Calculated properties

| crystal | space group | system | method | remark | result |
|---|---|---|---|---|---|
| the gas-phase abstraction Zn(CH3)2 + H → Zn(CH2)(CH3) + H2 | - | - | transition-state theory with Eckart tunneling on ωB97M-V//ωB97X-D3(BJ) | - | log₁₀ of the rate coefficient in cm³ molecule⁻¹ s⁻¹ at 100 °C in the high-pressure limit -15.0; log₁₀ of the rate coefficient in cm³ molecule⁻¹ s⁻¹ at 200 °C in the high-pressure limit -14.1; log₁₀ of the rate coefficient in cm³ molecule⁻¹ s⁻¹ at 300 °C in the high-pressure limit -13.4; log₁₀ of the rate coefficient in cm³ molecule⁻¹ s⁻¹ at 400 °C in the high-pressure limit -12.9 |
| 4H-SiC | - | boron interstitial, 4H polytype, charge +1, no free-carrier scattering, 1e20 defects/cm³ | r²SCAN + T-matrix and Boltzmann transport | this method missed its lab check on dopants that give free carriers; the defect's scattering is probably a little low | in-plane (⊥ c) lattice thermal conductivity at 300 K 281 W/(m K); lattice thermal conductivity along the c axis at 300 K 247 W/(m K) |
| inverse spinel SnZn2O4 | P4122 | sodium interstitial | DFT (r2SCAN) | - | shortest Na–O separation, defect charge +1 2.12 Å |
| clean Si(111)-2×2 with adatoms | - | reaction SiH4(g) → SiH3* + H* (dissociative adsorption; SiH3 goes to the Si rest atom and H to the Si adatom) at an adatom and the nearest rest atom (bare Si and bare Si), 1.54 nm² cell | transition-state theory on RPBE//r²SCAN+rVV10 | r2SCAN+rVV10 missed its lab check on barriers | log10 r (r in s⁻¹ per free site), from the gas phase at 1 Torr and 400 °C -3.1; log10 r (r in s⁻¹ per free site), from the gas phase at 1 Torr and 600 °C -1.6; log10 r (r in s⁻¹ per free site), from the gas phase at 1 Torr and 800 °C -0.5; log10 r (r in s⁻¹ per free site), from the gas phase at 1 Torr and 1000 °C 0.2 |
| the Σ53 (720)[001] symmetric tilt grain boundary in fcc Al | - | - | DFT (r2SCAN) | - | shortest Al-Al contact 2.56 Å |
| H-passivated Si(001)-(2×1) with one Ge atom immediately below the reaction site | - | reaction PH3(g) + H* → PH2* + H2(g) (exchange with a surface group; the two bonds swap partners) at a surface Si atom, 2.36 nm² cell | transition-state theory on RPBE//r²SCAN+rVV10 | not checked against measurements | log10 r (r in s⁻¹ per free site), from the gas phase at 1 Torr and 400 °C -14.2; log10 r (r in s⁻¹ per free site), from the gas phase at 1 Torr and 600 °C -10.2; log10 r (r in s⁻¹ per free site), from the gas phase at 1 Torr and 800 °C -7.6; log10 r (r in s⁻¹ per free site), from the gas phase at 1 Torr and 1000 °C -5.9 |
| Mo(110), with half a layer of O in threefold hollows (2×1) | - | reaction Ru(dmbd)(CO)3 → C9H9O3Ru* + H* (by C-H scission, on the surface's metal atoms; Ru(dmbd)(CO)3 = tricarbonyl(2,3-dimethylbutadiene)ruthenium), 1.12 nm² cell, gas at 10 Pa | transition-state theory on r²SCAN+rVV10 | this method missed its lab check on sticking probabilities; with estimated vibrations | log10 of the reverse rate constant in s⁻¹ at 250 °C 8.3; log10 of the reactive sticking coefficient at 250 °C -2.9 |
| amorphous In-Ga-Zn oxide (In:Ga:Zn = 10:1:1) | - | In atom (neighbours O at 2.04, 2.07, 2.13 and 2.53 Å; H at 1.84 Å; nearest metal In at 3.22 Å; 1.84 Å from the defect) at an O vacancy holding one H (charge +1; as H on metal; the missing O was bonded to 3 In and 1 Zn; nearest metals In at 2.1 Å, In at 2.2 Å, Zn at 2.4 Å, In at 2.8 Å and In at 3.4 Å) | DFT (r2SCAN) | not checked against measurements; a learned potential made the glass; without the cell's charged background, about 0.2 eV higher per unit of positive charge; with the core hole its sign may differ | initial-state contribution to the In 1s binding energy shift from the average over In atoms in the defect-free film 0.29 eV; initial-state In 1s core-level binding energy shift relative to the same atom in the defect-free structure 0.24 eV |
| HfO2 in the polar orthorhombic Pca2_1 structure with La replacing 12.5% and Ti replacing 6.25% of the cations, charge-balanced by vacancies on 3.12% of the O sites | - | stress-free, one quasi-random Hf26La4Ti2O62 cell, uniform polarization reversal through the tetragonal structure | r²SCAN+rVV10 | not checked against measurements; the polar phase is strongly distorted; the tetragonal structure is distorted; the reversed state isn't stable | barrier height to the tetragonal (t) phase 16.4 meV per formula unit |
| bare TiN(100) | - | reaction HfCl4 → HfCl3* + Cl* at a full inhibitor layer of acetylacetone (enol) (bound by Hacac → C5H7O2* + ½ H2; 3.4 per nm²), 1.78 nm² cell, gas at 10 Pa | transition-state theory on rev-vdW-DF2//r²SCAN+rVV10 | not checked against measurements; from a constrained structure, not a true saddle; with estimated vibrations | activation energy for reaction out of the adsorbed state from the Arrhenius equation at 250 °C 0.97 eV; decadic logarithm of the rate coefficient in s⁻¹ for reaction out of the adsorbed state at 250 °C 2.2; log10 of the reverse rate constant in s⁻¹ at 250 °C 9.5; log10 of the gross forward rate per site in s⁻¹ at 250 °C, not corrected for the reverse reaction -8.1 |
| pristine Ge(100) with tilted dimers in a p(2×2) arrangement | - | Ge2H6 adsorbed, 1.28 nm² cell, gas at 10 Pa | transition-state theory on rev-vdW-DF2//r²SCAN+rVV10 | this method missed its lab check on desorption | lg θ_eq for molecular adsorption at 250 °C, with no reactions considered -7.7 |
| Y | P63/mmc | inclusion of four cubically stacked layers on (0001), both faces together | LDA on r²SCAN geometries | not checked against measurements | fault energy per unit area 75.9 mJ/m² |